When PbCdLi2 (F-43m) is calculated with r²SCAN, the states at Fermi level with spin-orbit coupling is 0.11 per eV per atom.